| compound | system | functional | remark | result |
|---|---|---|---|---|
| otherwise hydrogen-terminated Si(110) surface | band of the bend of SiH bonded to Ge and two Si (2 modes per cell) at the reacting site before the step SiH2Cl* → SiH* + HCl(g) (at two bonded surface atoms (Ge-SiH2Cl and Ge-H)), 1.3 nm² per periodic cell | rev-vdW-DF2 | - | harmonic freq. (intensity-weighted avg.) 604 cm⁻¹ |
| amorphous SiO2 with 4.1 OH per nm² | band of the umbrella of CH3 bonded to C (one mode per cell) at the reacting site after the step O-H* + Si(nPr)(OMe)3 → O-Si(nPr)(OMe)2* + MeOH, 1.5 nm² cell | GGA-PBEsol | such values missed their lab check in r2SCAN+rVV10; one small patch, and a learned potential made the glass; the product may have lower forms | band position (harmonic approximation) 1338 cm⁻¹ |